Computed values

BaSrTa2O6 in P4/mmm was studied in DFT-PBEsol, where its average volume per atom equals 13 A^3/atom.

Within DFT (LDA), 4H-ZnS (initial structure: P63mc, variant 2) (remark: doubtful: it includes the strain energy of another functional's geometry) is found to have a relative energy E_rel vs. the P63mc (form 1) polymorph of 1.08 meV atom⁻¹.

the Ag-Co-Bi compound Ag₂CoBi in Fm3̄m, No. 225 was studied in MACE-MPA-0 (machine-learned potential), where its average volume per atom equals 19 A^3/atom.

Within DFT-PBE, TaNbRu5Pt in Pmm2 (-3% biaxial strain in the (001) plane) is found to have a first-shell Ru bond distance (max.) of 2.796 angstrom and a lattice strain perpendicular to the (001) planes of 3.456 %.

Cd4SSeTe2 in C2/m was studied in DFT (LDA), where its ΔH_f equals -0.4 eV per atom.

palladium nickel germanide (PdNiGe₂) in Pmn2₁, No. 31 (biaxially strained by +1.5% in the (001) plane) was studied in DFT (r2SCAN), where its unit-cell parameter a equals 3.576 angstrom, its length of lattice vector b equals 5.635 angstrom, its lattice parameter c equals 5.954 angstrom, its theoretical density equals 8.592 g cm⁻³, its average nearest-neighbor distance equals 2.419 angstrom and its smallest first-neighbour distance of palladium equals 2.410 angstrom.

Within PBE+U, lithium nickel vanadium fluoride (Li₂NiVF₇) in Imma, No. 74 is found to have a maximum local spin moment of 1.890 Bohr magnetons.

Within MACE-MPA-0+D3(BJ) (machine-learned potential), ordered Sn₀.₂₅Si₀.₇₅O₂ in C2, No. 5 is found to have an average volume per atom of 15 A^3/atom.

the Pd-In compound PdIn₂ in Immm, No. 71 was studied in DFT-PBEsol, where its ΔH_f equals -0.3 eV per atom.

the Ni-Hg-Al compound Ni₁₂HgAl₃ in P4/mmm, No. 123 was studied in DFT (r2SCAN), where its magnetization M equals 0.3 μB per atom.

ordered HgSe₀.₅S₀.₅ in P4̄m2, No. 115 was studied in revPBE+D3(BJ), where its average volume per atom equals 27 A^3/atom.

barium strontium titanium oxide (BaSrTi₂O₆) in Amm2, No. 38 was studied in DFT-PBE, where its average volume per atom equals 13 A^3/atom.